Simulation summary

Task: estimate the PET-MAD-S 1.6 (machine-learned potential) result for AlB2N3 (P63mc) (+1% biaxial strain in the (0001) plane).
Answer: volume per atom 7.5 Å³ per atom

Q: What does rev-vdW-DF2 give for WMoSeTe3 (P3m1, No. 156) (at 2 GPa) (remark: without LO-TO splitting)?
A: The maximum zone-center phonon frequency (no LO-TO splitting) is 313 cm^-1.

Q: What does GGA-PBEsol give for hcp Pd (P63/mmc) (+1% biaxial strain in the (10-10) plane)?
A: The c-axis lattice parameter is 4.605 angstrom, the theoretical density is 12.00 g/cm³, the mean nearest-neighbour (NN) spacing is 2.703 angstrom, the minimum distance from Pd to its nearest neighbors is 2.703 angstrom, the maximum first-shell bond length around palladium is 2.803 angstrom and the εzz (z normal to the (10-10) plane) is -1.170 %.
Experiment gives unstrained Pd (fcc (A1), Fm-3m) a density of 12.1 g/cm³.

Task: estimate the r²SCAN result for Cd4Se3Te (Pmm2, No. 25).
Answer: θD from the mean sound velocity 176.3 K

Task: estimate the optB88-vdW+U result for Mn4Se3Te (Pmm2, No. 25) (-1.2% uniaxial strain along [100]).
Answer: maximum local spin moment 4.428 μ_B

Q: What does r2SCAN+rVV10 give for Sn2SSe3 (P3m1, No. 156) (at 4.5 GPa)?
A: The calculated smallest direct gap is 0.892 eV.

Q: What does GGA-PBE give for 2H-gallium phosphide (-1.5% biaxial strain in the (0001) plane)?
A: The energy difference ΔE with respect to the unstrained lattice is 5.953 meV atom⁻¹ and the direction-averaged in-plane stress σip (positive for tension) is -2.974 GPa.

Q: What does GGA-PBE give for TiSnSi2O8 (P3, No. 143) (P3 order with 50% unlike pairs)?
A: The ΔHf is -2.47 eV per atom.